PBEsol run on In4AlN5 [Imm2], +1.2% uniaxial strain along [010] (remark: doubtful: the gap is so narrow that the bands may be crossed or inverted) finished: calculated band gap E_g = 0.0 eV
r2SCAN run on AuCo3Ca2 [R-3m], -1% (10-10) biaxial strain finished: calculated band gap E_g = 0.0 eV
GW (G0W0 from HSE06) run on Mg6GeO8 [Fm-3m], P = 3 GPa finished: calculated band gap E_g = 7.7 eV
HSE06 run on GaPtLaAg2 [I4mm] finished: calculated band gap E_g = 0.0 eV
HSE06 run on TiAg2BaF8 [P2/m], P = 4 GPa finished: calculated band gap E_g = 3.5 eV
SCAN0 run on Hf3GeO8 [I-42m] finished: calculated band gap E_g = 7.3 eV
r2SCAN run on In2Al5As4Bi3 [R3m], under uniaxial strain of -1.6% in the [1-100] direction finished: calculated band gap E_g = 0.0 eV
HSEsol run on Ru2WNbTa2 [Cmmm], P = 20 GPa finished: calculated band gap E_g = 0.0 eV
r2SCAN50 run on cubic BN finished: calculated band gap E_g = 8.8 eV; vs measured: band gap = 6.4 eV (zincblende, 300 K, indirect)
LDA run on Pd7Mn [Fm-3m], lattice parameters set to MnFe7 values finished: calculated band gap E_g = 0.0 eV
HSE06 run on Ni3Pt3Co3WMn2 [P-1] finished: calculated band gap E_g = 0.0 eV
HSE06 run on InGa3As4 [Pmm2] finished: calculated band gap E_g = 1.0 eV; vs measured: In0.25Ga0.75As (alloy, F-43m): band gap = 1.18 eV (film, strained on GaAs, optical measurement)